reaction Ru(cymene)(tmm)* → Ru(cyclo[C(C(CH3)2)CHCHC(CH3)CHCH])(tmm)* + H* on Ru(0001) precovered with 7.5 NH per nm², 1.59 nm² cell, cymene: p-cymene, tmm: trimethylenemethane | harmonic transition-state theory on rev-vdW-DF2 (remark: this method missed its lab check on clean surfaces' barriers; the layer has a lower arrangement that the search missed; any barrier to entering the layer is left out; may be too fast, as any rise to the separated fragments isn't counted) | log10 of the unblocked reaction probability per gas-surface encounter at 300 °C (no blocking by the layer): -5.4
CH3CH(CH3)OH* → CH3CH(CH2)OH* + H* on Mo(110) already carrying 2.7 × 10¹⁴ CH2CHCH2/cm², supercell area of 1.12 nm² | harmonic transition-state theory on optB88-vdW//rev-vdW-DF2 (remark: the same calculation in rev-vdW-DF2 missed its lab check on clean surfaces' barriers; any barrier to entering the layer is left out; may be too fast, as any rise to the separated fragments isn't counted) | log10 of the unblocked reaction probability per gas-surface encounter at 300 °C (no blocking by the layer): -5.8
Rh(CH2CHCH2)3* → Rh(CH2CHCH2)2(CH2CHCH)* + H* on Rh(211) already carrying 7.9 × 10¹⁴ NH/cm², supercell area of 1.78 nm² | harmonic transition-state theory on optB88-vdW//rev-vdW-DF2 (remark: the same calculation in rev-vdW-DF2 missed its lab check on clean surfaces' barriers; the layer rearranges into a higher form than its reference, and a lower one may exist; the barrier may be too low, as DFT didn't follow the whole path; may be too fast, as any rise to the separated fragments isn't counted) | log10 of the unblocked reaction probability per gas-surface encounter at 300 °C (no blocking by the layer): -0.5
the reaction Si2Cl6* → 2 SiCl3* on Co/Si-terminated CoSi(100) precovered with 3.4 CO per nm², 1.17 nm² cell | harmonic transition-state theory on r²SCAN+rVV10//rev-vdW-DF2 (remark: the same calculation in rev-vdW-DF2 missed its lab check on clean surfaces' barriers; any barrier to entering the layer is left out; only an estimate, as no saddle converged; the slab's lower magnetic state isn't used; may be too fast, as any rise to the separated fragments isn't counted) | log10 of the unblocked reaction probability per gas-surface encounter at 300 °C (no blocking by the layer): -3.4
the reaction (CH3)2NNH2* → N(CH3)2* + NH2* on Ir(111) precovered with 1.9 (Cp) per nm², 1.61 nm² cell | harmonic transition-state theory on optB88-vdW//rev-vdW-DF2 (remark: the same calculation in rev-vdW-DF2 missed its lab check on clean surfaces' barriers; the layer has a lower arrangement that the search missed; any barrier to entering the layer is left out; may be too fast, as any rise to the separated fragments isn't counted) | log10 of the unblocked reaction probability per gas-surface encounter at 300 °C (no blocking by the layer): 0.0
the reaction Co(CH2CHCH2)(CO)3* → Co(CH2CHCH2)(CO)2* + CO* on Si-terminated CoSi2(111) precovered with 8.1 Cl per nm², 1.49 nm² cell | harmonic transition-state theory on rev-vdW-DF2 (remark: this method missed its lab check on clean surfaces' barriers; the layer rearranges into a higher form than its reference, and a lower one may exist; the barrier may be far too high, as the top wasn't joined to the reactant; any barrier to entering the layer is left out; no saddle, as the path falls straight to the products; may be too fast, as any rise to the separated fragments isn't counted) | log10 of the unblocked reaction probability per gas-surface encounter at 300 °C (no blocking by the layer): -7.0
decomposition of SiH3CH3* to SiH2CH3* + H* over silicon-terminated NbSi2(10-12) with preadsorbed chlorine (9.1 atoms/nm²), supercell area of 1.53 nm² | harmonic transition-state theory on rev-vdW-DF2 (remark: this method missed its lab check on clean surfaces' barriers; the layer has a lower arrangement that the search missed; the surface itself rearranges; the layer rearranges into a higher form than its reference, and a lower one may exist; the search may have missed a lower arrangement of the layer; may include a further rebuilding of the surface; the barrier may be far too high, as the top wasn't joined to the reactant; getting through the layer probably has a higher barrier; no saddle, as the path falls straight to the products) | log10 of the unblocked reaction probability per gas-surface encounter at 300 °C (no blocking by the layer): -4.8
the reaction SiH3N(CH3)2* → SiH2N(CH3)2* + H* on Si-terminated tetragonal WSi2(112) precovered with 8.0 Cl per nm², 1.24 nm² cell | harmonic transition-state theory on r²SCAN+rVV10//rev-vdW-DF2 (remark: the same calculation in rev-vdW-DF2 missed its lab check on clean surfaces' barriers; the layer has a lower arrangement that the search missed; the surface itself rearranges; may include a further rebuilding of the surface; may be too fast, as any rise to the separated fragments isn't counted) | log10 of the unblocked reaction probability per gas-surface encounter at 300 °C (no blocking by the layer): -15.2
reaction Cu(P(CH3)3)(acac)* → Cu(P(CH3)3)* + acac* on Al-terminated θ-CuAl2(001) precovered with 5.5 CH3 per nm², 1.83 nm² cell, acac: acetylacetonate | harmonic transition-state theory on rev-vdW-DF2 (remark: this method missed its lab check on clean surfaces' barriers; the surface itself rearranges; the layer rearranges into a higher form than its reference, and a lower one may exist; only an estimate, as no saddle converged; may be too fast, as any rise to the separated fragments isn't counted) | log10 of the unblocked reaction probability per gas-surface encounter at 300 °C (no blocking by the layer): 0.0